Computed values

Crystal; Space group; Case; Theory; Refractive index at 589 nm (for photon energies below the direct gap); Birefringence at 589 nm (if below the direct band gap)
BaWS4; I41/a, tetragonal; gap: G0W0, wavelength: 589, thickness: 500; r²SCAN with independent particles and G0W0's gap, at 589 nm; 2.55; 0.027